## Mg2Hg3Te5 (I-4m2, tetragonal)
TASK results
calculated band gap: 1.06 eV

## InAl3B2N6 (P3m1, trigonal), under an applied pressure of 10 GPa
DFT-r2SCAN results
calculated band gap: 1.36 eV